Simulation summary

## monoclinic HfO2 (P21/c), S on O's site next to interstitial Cu, in its lowest form at each charge
hybrid DFT (HSE06) results
remark: not checked against measurements
change in charged-state formation energy at E$_{F}$ = VBM, q = -1, hydrostatic ΔV/V = -1.5%: 408 meV
change in charged-state formation energy at E$_{F}$ = VBM, q = -1, hydrostatic ΔV/V = +1.5%: -379 meV
E$_{form}$(ε$_{biax}$ = -2%) − E$_{form}$(ε$_{biax}$ = 0), (001) plane, q = -1, E$_{F}$ = E$_{V}$: 596 meV
E$_{form}$(ε$_{biax}$ = +2%) − E$_{form}$(ε$_{biax}$ = 0), (001) plane, q = -1, E$_{F}$ = E$_{V}$: -547 meV
ΔE$_{f}$ (q = -1, E$_{F}$ = E$_{VBM}$) at -1% strain under uniaxial stress along [100]: 194 meV
ΔE$_{f}$ (q = -1, E$_{F}$ = E$_{VBM}$) at +1% strain under uniaxial stress along [100]: -202 meV

## wurtzite GaN, iron–calcium complex (FeGa–CaGa), in its lowest form at each charge
hybrid DFT (HSE06) results
remark: not checked against measurements
change in charged-state formation energy at E$_{F}$ = VBM, q = +1, hydrostatic ΔV/V = -1.5%: 211 meV
change in charged-state formation energy at E$_{F}$ = VBM, q = +1, hydrostatic ΔV/V = +1.5%: -209 meV
E$_{form}$(ε$_{biax}$ = -2%) − E$_{form}$(ε$_{biax}$ = 0), (001) plane, q = +1, E$_{F}$ = E$_{V}$: 527 meV
E$_{form}$(ε$_{biax}$ = +2%) − E$_{form}$(ε$_{biax}$ = 0), (001) plane, q = +1, E$_{F}$ = E$_{V}$: -524 meV
change in defect formation energy at -1% strain under uniaxial stress along [100] for charge state +1, most favorable orientation, Fermi level at the VBM: 127 meV
change in defect formation energy at +1% strain under uniaxial stress along [100] for charge state +1, most favorable orientation, Fermi level at the VBM: -78 meV

## 3C-SiC (F$\bar{4}$3m), boron–aluminum complex (BC–AlSi), in its lowest form at each charge
hybrid DFT (HSE06) results
remark: not checked against measurements
ΔE$_{f}$ (q = 0) at a hydrostatic volume change ΔV/V$_{0}$ = -1.5%: 181 meV
ΔE$_{f}$ (q = 0) at a hydrostatic volume change ΔV/V$_{0}$ = +1.5%: -181 meV
change in defect formation energy at -2% biaxial strain in the (001) plane, most favorable orientation, charge state 0: 238 meV
change in defect formation energy at +2% biaxial strain in the (001) plane, most favorable orientation, charge state 0: -372 meV
strain-induced shift in formation energy for the lowest-energy defect orientation, uniaxial stress along [110], -1% strain, q = 0: 20 meV
strain-induced shift in formation energy for the lowest-energy defect orientation, uniaxial stress along [110], +1% strain, q = 0: -130 meV

## β-Si$_{3}$N$_{4}$, phosphorus–hafnium complex (PSi–HfSi), in its lowest form at each charge
hybrid DFT (HSE06) results
remark: not checked against measurements
change in charged-state formation energy at E$_{F}$ = VBM, q = -1, hydrostatic ΔV/V = -1.5%: 302 meV
change in charged-state formation energy at E$_{F}$ = VBM, q = -1, hydrostatic ΔV/V = +1.5%: -307 meV
E$_{form}$(ε$_{biax}$ = -2%) − E$_{form}$(ε$_{biax}$ = 0), (001) plane, q = -1, E$_{F}$ = E$_{V}$: 652 meV
E$_{form}$(ε$_{biax}$ = +2%) − E$_{form}$(ε$_{biax}$ = 0), (001) plane, q = -1, E$_{F}$ = E$_{V}$: -792 meV
change in defect formation energy at -1% strain under uniaxial stress along [100] for charge state -1, most favorable orientation, Fermi level at the VBM: -30 meV
change in defect formation energy at +1% strain under uniaxial stress along [100] for charge state -1, most favorable orientation, Fermi level at the VBM: -359 meV